DFT results

Compound & System & Functional & Remark & Lattice constant a [Å] & Lattice constant c [Å] \\
\hline
wurtzite Al$_{0.67}$Sc$_{0.33}$N with substitutional Ca on 6.25% of cations, charge-compensated by N vacancies on 2.08% of the N sublattice & fully relaxed Al$_{29}$Sc$_{16}$Ca$_3$N$_{47}$ supercell, one special quasi-random structure & DFT (PBEsol) & not checked against measurements & 3.323 & 4.945 \\